Computed values

Calculations on calcium-site hafnium in CaLaPd$_{5}$P$_{2}$ [P4/mmm, No. 123] (1 in 4) with DFT (PBEsol) yield a density of states within about 0.4 eV of the Fermi energy of 0.301 states/eV per atom. Calculations on Ca$_{5}$Ir$_{3}$O$_{12}$ [P-62m, No. 189] with DFT (PBEsol) yield a K$_{0}$ of 133 GPa. With DFT (PBEsol), we obtain for the (010) face of ZrMnGe [Pnma, No. 62] (5.6 Å film) a density of states within about 0.2 eV of the Fermi energy of 0.954 states/eV per atom, a spin polarisation in the vicinity of the Fermi level of -3.29 % and a largest on-site spin moment of 3.138 Bohr magnetons. Calculations on Ag$_{3}$Sc$_{2}$AlO$_{6}$ [C2/m, No. 12] with r2SCAN meta-GGA (remark: doubtful) yield a reciprocal of the direction-averaged inverse hole effective mass of 2.125 mₑ. Calculations on the (110) face of MgLa$_{2}$N$_{2}$ [I4/mmm, No. 139] (10.6 Å film) with HISS+SOC yield a density of states within about 0.2 eV of the Fermi energy of 0.244 states/eV per atom. With DFT (PBEsol), we obtain for the (11-20) face of MoNi$_{2}$Si$_{3}$ [R3m, No. 160] (5.6 Å film) a work function of 4.6 eV. Calculations on neutral manganese on the titanium site in Ti$_{2}$MnTe$_{6}$ [P-3m1, No. 164] (36-atom cell) with HSE06 hybrid DFT yield a total spin magnetic moment of the cell of 16.56 Bohr magnetons and a largest on-site spin moment of 4.099 Bohr magnetons. Calculations on a sheet of Sn3GeS4Se4 [Pm] (2 layers) with HSEsol yield an electron affinity of 5.3 eV. Calculations on Cu4Sn3SiP8 [C2] with r2SCAN meta-GGA yield a density of 4.569 g/cm^3, an average distance from each atom to its closest neighbor of 2.308 Å, a length of lattice vector a of 7.687 Å, a lattice parameter b of 10.90 Å, a cell parameter along the c axis of 7.690 Å and a cell angle beta (conventional cell) of 90.41 deg. Calculations on Pd4Au3Al [I4/mmm] with BEEF-vdW (remark: doubtful: it includes the strain energy of another functional's geometry) yield a formation energy of -0.3 eV atom⁻¹. With r2SCAN meta-GGA, we obtain for Ca$_{4}$MgS$_{5}$ [Immm, No. 71] a length of lattice vector a of 3.953 Å, a lattice parameter b of 5.642 Å, a cell parameter along the c axis of 19.81 Å, a density of 2.593 g/cm^3, an average distance from each atom to its closest neighbor of 2.765 Å and an average nearest-neighbor distance around S (CN = 6) of 2.807 Å. Calculations on Ag substituting for Mo in Mo2C [P-31m] (1 in 18) with TM yield a density of states within about 0.4 eV of the Fermi energy of 0.582 states/eV per atom. Calculations on MgRu$_{2}$Ge$_{2}$ [I4/mmm, No. 139] with SOGGA yield a density of states within about 0.4 eV of the Fermi energy of 0.389 states/eV per atom. With HSE06 hybrid DFT, we obtain for the (110) face of PdCuAl$_{2}$ [Fm-3m, No. 225] (8.5 Å film) a calculated bandgap energy of 0.0 eV. Calculations on iodine-site bromine (2-fold site) in a sheet of ScOI (12.5% Br) with HSE06 hybrid DFT yield a calculated widest band gap in the vicinity of the Fermi level of 3.084 eV and a calculated ε(lowest unoccupied) − ε(highest occupied) of 3.084 eV. With PET-OMat-S (machine-learned potential), we obtain for Tl$_{3}$In$_{2}$I$_{5}$ [C2/m, No. 12] a V/N of 45 Å³ per atom.